Crystal	Space group	Method	Remark	DOS within ~0.4 eV of E_F [states/eV per atom]
AuAlSb4O12	P2/m	PBEsol	doubtful	0.099